Computed values

When N on the Ga site in Ga1 N1 (charge +3, spin 1/2, about Cs symmetry, nucleus: Ga with 4 N at 1.94 to 1.96 Å, 4.73 Å from the atom with the most spin, mean of 2 alike) is calculated with DD-PBE0 on HSE06 geometries (remark: the sign means little, as η is near 1), the quadrupole coupling eQVzz/h of ⁶⁹Ga is -4.29 MHz.